DFT (r2SCAN) predicts that BaMgAl (Pnma) has a CIE 1976 lightness of 78, a CIELAB a* (+ red, − green) of 1, a CIELAB b* of -4 and a C* (CIELAB color) of 4.
DFT (r2SCAN) predicts that the 99Ru Mössbauer spectrum of CrMn2Ru (Fm-3m) has a δ_IS (Ru, rel. to Ru metal) of -0.18 mm/s and a Ru Mössbauer quadrupole coupling constant e²qQ of 0.00 mm/s.